Simulation summary

According to PBE+D3(BJ), a sheet of Bi4Se3Te3 (P2/m) (1 layer) has a computed min. direct gap of 1.331 eV.
According to DFT-PBE, the (111) surface of L12 PtNi3 (Pm-3m) (6.2 Å film) (remark: doubtful: it includes the strain energy of another functional's geometry) has a surface energy per unit area of 1.74 J m-2.
According to DFT (r2SCAN), a Sn-for-Al substitution (site 2 of 4) in InAl2Sb3 (P1, triclinic) (site fraction 1/8) (remark: doubtful) has an energy of substitution of 1.16 eV.
At the DFT (LDA) level, Ti2PtNiSi2 (Pmn21, orthorhombic) (remark: doubtful: it includes the strain energy of another functional's geometry) shows an E_form of -0.99 eV atom⁻¹.
According to DFT-PBE, a (10-10) slab of SnSi3 (P-3m1, trigonal) (7.0 Å film with H-terminated surfaces) has a computed Eg of 0.56 eV.
According to DFT-PBEsol, an In-for-Sn substitution (next to 3 Ge and 1 Si) in Sn2Ge5Si (P3m1, trigonal) (site fraction 1/8) has a computed electronic gap between occupied and empty levels of 0.000 eV.
At the DFT-PBE level, TiSnSe4 (Imma, orthorhombic) shows an average DOS within approximately ±0.4 eV of the Fermi level of 0.364 states/eV per atom.
At the DFT (LDA) level, a neutral Cu interstitial in BAlSb2 (R3m) (28-atom cell) shows an average DOS within approximately ±0.4 eV of the Fermi level of 0.156 states/eV per atom.
According to DFT-PBE, a (110) slab of Ni2MgSn (Fm-3m, cubic) (slab thickness = 12.9 Å) has a WF of 4.21 eV.
According to DFT (LDA), a (001) slab of perovskite yttrium chromite (slab thickness = 5.2 Å) (remark: not the ground state) has a VBM depth below vacuum of 4.37 eV.
At the r2SCAN+D3(BJ)-ATM level, a neutral Ti antisite on the Mo site in TiMo (Cmmm, orthorhombic) (periodic cell with 32 atoms) shows an average DOS within approximately ±0.4 eV of the Fermi level of 1.103 states/eV per atom.
According to DFT-PBEsol, a (0001) slab of 4H-gold (slab thickness = 4.8 Å) has an average DOS within approximately ±0.2 eV of the Fermi level of 0.305 states/eV per atom.
According to MACE-MPA-0 (machine-learned potential), N substituting for O (site 3 of 8) in SiO2 (P1) (1 in 16) has an energy of substitution of 5.06 eV.
At the r2SCAN+D3(BJ) level, Bi2InSbTe6 (Cm) shows a directional harmonic mean hole mass ⟨1/mh*⟩⁻¹ of 0.355 mₑ.
At the hybrid DFT (HSE06) level, a Se-for-Cl substitution in cesium hexachlororhenate (Fm-3m, cubic) (site fraction 1/24) (remark: doubtful) shows a computed largest energy gap near the Fermi level of 1.065 eV.
At the DFT-PBEsol level, a neutral vacancy on the Cl sublattice in Cs2NaAlCl6 (Fm-3m, cubic) (periodic cell with 30 atoms) shows a total magnetization of the cell of 1.001 Bohr magnetons and a maximum spin magnetic moment on a single atom of 0.158 Bohr magnetons.
At the HSE06@PBE level, a (100) slab of HfSnO4 (Cmmm, orthorhombic) (slab thickness = 10.1 Å) shows a VBM depth below vacuum of 8.47 eV.
According to DFT-PBE, a (100) slab of potassium tetrafluoroaluminate (I-4m2, tetragonal) (slab thickness = 11.0 Å) has an electron affinity χ of 2.67 eV.
At the PET-OMAD-S (machine-learned potential) level, Zr2GaSb (Amm2, orthorhombic) shows a bulk modulus K of 105 GPa.
According to DFT-PBE, a neutral vacancy on the Sr sublattice in SrHfMoO6 (F-43m, cubic) (periodic cell with 36 atoms) (remark: doubtful) has a total magnetization of the cell of 1.998 Bohr magnetons.
At the DFT (LDA) level, 3R-tungsten disulfide (remark: doubtful: it includes the strain energy of another functional's geometry) shows an E_form of -1.02 eV atom⁻¹. As measured, WS2 (P63/mmc) has a formation enthalpy of -62 kcal/mol, or -0.896 eV/atom (298 K).
At the SevenNet-l3i5 (machine-learned potential) level, SrAlGe (P-6m2, hexagonal) shows an atomic volume of 25.8 A^3/atom.
At the DFT (r2SCAN) level, Cu substituting for Ni in NiSi2 (Fm-3m) (1 in 8) shows an energy of substitution of 2.00 eV.
According to DFT-PBEsol, PdNiGe (P4/nmm) has an E_form of -0.51 eV atom⁻¹.
According to SevenNet-l3i5 (machine-learned potential), a (110) slab of ScTaFeCo (P4mm, tetragonal) (slab thickness = 6.5 Å) has a surface energy per unit area of 1.52 J m-2.
According to DFT-PBEsol, ZnCd3Se4O12 (P-1, triclinic) has an average electron effective mass of 0.69 mₑ.
According to DFT-PBEsol, a neutral vacancy on the Sc sublattice (site 2 of 2) in Sc3Al2N5 (C2/m, monoclinic) (periodic cell with 30 atoms) (remark: doubtful) has a total magnetization of the cell of 0.474 Bohr magnetons and a maximum spin magnetic moment on a single atom of 0.046 Bohr magnetons.
At the DFT (r2SCAN) level, BiSbSTe2 (Cm) shows an E_form of -0.23 eV atom⁻¹.
At the PBE+D3(BJ) level, a (001) slab of ferruccite (sodium fluoroborate) (slab thickness = 3.5 Å) shows an electron affinity χ of 1.54 eV.
At the MACE-MPA-0 (machine-learned potential) level, Sn3PbS4 (Pm-3m, cubic) shows a highest Γ-point phonon frequency of the simulation cell of 130.2 cm⁻¹.
According to DFT (LDA), Si9C8N (R3m) (far pair) has a pair association energy (negative favors association) of -0.008 eV.
At the PET-OMat-S (machine-learned potential) level, a Cu-for-Zn substitution (site 2 of 3) in Cd2Zn3S5 (Cm, monoclinic) (site fraction 1/9) shows an energy of substitution of 1.58 eV.